Mn incorporated on the In sublattice (MnIn) in trigonal indium monoarsenide (space group P3m1) (substituted fraction x = 1/18) was studied in r2SCAN+rVV10, where its cell spin magnetic moment equals 4 μB and its maximum local spin moment equals 3.851 μB.